* Ga2Ge2Ir2OsZn (P-4n2): r2SCAN formation energy per atom -0.25 eV/atom
* BeScAlTiO6 (Pna21): r2SCAN formation energy per atom -3.39 eV/atom
* Hf2N4SrY (Imma): r2SCAN formation energy per atom -1.76 eV/atom
* Li16O7 (Fm-3m): r2SCAN formation energy per atom -1.75 eV/atom
* BaC2 (C2/m): r2SCAN+rVV10 formation energy per atom -0.08 eV/atom [experiment: BaC2 (I4/mmm): formation enthalpy = -74.057 kJ/mol, or -0.25585 eV/atom (298 K)]
* NdO6SbTi (P312): r2SCANh formation energy per atom -2.83 eV/atom
* ScTiSbO6 (P312): r2SCAN formation energy per atom -2.76 eV/atom
* In4N2O11 (C2): r2SCAN+rVV10 formation energy per atom -1.14 eV/atom
* Al2O5Ti (P-1), spin-paired calculation: r2SCAN formation energy per atom -3.26 eV/atom [experiment: Al2O5Ti (Cmcm): formation enthalpy = -2625.5 kJ/mol (298 K)]
* Hf(TeO3)2 (P21/c): r2SCAN+rVV10 formation energy per atom -1.98 eV/atom
* K2NaSbSe2S2 (Fmm2): r2SCAN+rVV10 formation energy per atom -1.01 eV/atom
* FNO2 (Fmm2): r2SCAN+rVV10 formation energy per atom -0.53 eV/atom